We ran r2SCAN on the (101) surface of TiSb2 [I4/mcm] (8.7 Å film) (remark: doubtful: it includes the strain energy of another functional's geometry) and found that its surface formation energy is 0.92 J m-2.
When W2MoO9 [Cmmm] is calculated with MACE-MPA-0 (machine-learned potential), the mean atomic volume is 15.6 A^3/atom.
We ran PET-OMat-S (machine-learned potential) on the Bh PtCo(11-20) surface [P-6m2] (t_film = 9.4 Å) and found that its surface formation energy is 2.21 J m-2.
We ran PBE on the WGeSi(010) surface [Cmmm] (t_film = 8.1 Å) and found that its average DOS within approximately ±0.2 eV of the Fermi level is 0.497 states/eV per atom.
We ran SCAN on a strontium-for-lutetium substitution in cubic Laves phase Al2Lu [Fd-3m] (1/8 substitution) and found that its average DOS within approximately ±0.4 eV of the Fermi level is 0.462 states/eV per atom.
We ran PBE on the (0001) surface of Sr3GaN3 [P63/m] (13.4 Å film) and found that its conduction band minimum below the vacuum level is 2.67 eV.
When the Ni2Fe5(100) surface [C2/m] (t_film = 12.2 Å) is calculated with PBEsol, the average DOS within approximately ±0.2 eV of the Fermi level is 1.095 states/eV per atom, the spin polarisation near the Fermi level is -34.07 % and the maximum spin magnetic moment on a single atom is 2.615 μB.
We ran PET-OMat-S+D3(BJ) (machine-learned potential) on NiClI [R3m] and found that its elastic stiffness coefficient c44 is 11.96 GPa and its VRH Poisson's ratio is 0.286.